Simulation summary

| formula | symmetry | system | theory | remark | result | measured |
|---|---|---|---|---|---|---|
| tetragonal Zn₂BaSb₂ | P4/nmm, no. 129 | (100) surface plane, 5.0 Å film | BEEF-vdW | doubtful | density of states within about 0.2 eV of the Fermi level 0.389 states/eV per atom | - |
| trigonal Mo₉W₁₁HfC₂₁ | P31m, no. 157 | - | HSEsol | - | density of states within about 0.4 eV of the Fermi level 0.177 states/eV per atom | - |
| trigonal Co₂BiF₉ | P321, no. 150 | - | PBEsol+DMFT | not the ground state | largest lasting moment of a d shell in the paramagnet 3.815 μB; largest instantaneous moment of a d shell 3.837 μB | - |
| triclinic Cd₄Zn₂S₅Se | P1, no. 1 | - | PET-OMAD-S (machine-learned potential) | - | bulk modulus 63 GPa | - |
| tetragonal Ga₆RhSr | P4/mmm, no. 123 | neutral rhodium self-interstitial, 32-atom cell | DFT (PBEsol) | - | density of states within about 0.4 eV of the Fermi level 0.365 states/eV per atom | - |
| monoclinic Zr₂MnIn₂Se₆ | C2/m, no. 12 | (110) surface plane, 10.9 Å film | hybrid DFT (HSE06) | - | ionization potential 5.30 eV | - |
| orthorhombic Al₂FeCrMg₂O₈ | Imm2, no. 44 | - | rigid-ion Morse (force field) | not the ground state | bulk modulus 206 GPa | - |
| tetragonal zinc tantalate (ZnTa₂O₆) | P4₂/mnm, no. 136 | ruthenium-on-tantalum substitution, 1 in 8 | rVV10 | doubtful | theoretical widest gap near the Fermi level 1.228 eV | undoped ZnTa2O6 (Pbcn): band gap 4.36 eV |